DFT results

Crystal & Space group & Method & Result \\
\hline
TaC10N2H10Cl4 & C2/m & r2SCAN+rVV10 & electron effective mass at 28° from [101] 6.4 m₀; m$_{e}$*[010] 9.8 m₀ \\
orthorhombic HfLi$_{2}$Cs$_{2}$Te$_{4}$ & C222 & r2SCAN+rVV10 & electron mass parallel to the a-axis 0.70 m₀; electron effective mass along the c axis 0.92 m₀; m$_{e}$*[010] 2.0 m₀ \\
triclinic VCaF$_{6}$ & P$\bar{1}$ & r2SCAN+U & electron effective mass m* along a direction tilted 38° from the reciprocal axis a* 12 m₀; electron effective mass at 17° from the normal to the ac plane 19 m₀; electron effective mass along a direction 26° from [100] 27 m₀ \\
rhombohedral NpCr$_{3}$Na$_{4}$S$_{8}$ & R$\bar{3}$m & DFT-r2SCAN & m$_{n}$* parallel to the (001) plane 0.68 m₀ \\
Na2CuMgCl5 & Cmc21 & DFT-r2SCAN & electron mass parallel to the a-axis 0.38 m₀; electron effective mass along the c axis 0.39 m₀; m$_{e}$*[010] 0.41 m₀ \\
trigonal BiBaIO$_{6}$ & P312 & DFT-r2SCAN & m$_{n}$* parallel to the (001) plane 2.5 m₀; electron effective mass along the c axis 2.7 m₀ \\
monoclinic Hg$_{2}$KF$_{8}$ & C2/m & r2SCAN+rVV10 & electron effective mass m* along a direction tilted 19° from the reciprocal axis a* 12 m₀; m$_{e}$*[010] 20 m₀ \\
K2InSn2Cl7 & Imm2 & r2SCAN+rVV10 & electron mass parallel to the a-axis 0.15 m₀; electron effective mass along the c axis 1.4 m₀ \\
orthorhombic PtSiS & Pca2$_{1}$ & DFT-r2SCAN & electron effective mass along the c axis 0.25 m₀; electron mass parallel to the a-axis 0.27 m₀; m$_{e}$*[010] 0.42 m₀ \\
tetragonal magnesium cyanamide (MgCN$_{2}$) & I$\bar{4}$2d & DFT-r2SCAN & m$_{n}$* parallel to the (001) plane 0.67 m₀; electron effective mass along the c axis 0.84 m₀ \\
K4FeO4 & P-1 & r2SCAN+U & electron effective mass at 9° from [01$\bar{1}$] 18 m₀ \\
triclinic Sb$_{2}$O$_{8}$STe & P$\bar{1}$ & DFT-r2SCAN & electron effective mass at 23° from [110] 1.2 m₀; electron effective mass at 11° from [1$\bar{1}$1] 2.2 m₀; electron effective mass at 14° from [1$\bar{1}$$\bar{1}$] 12 m₀ \\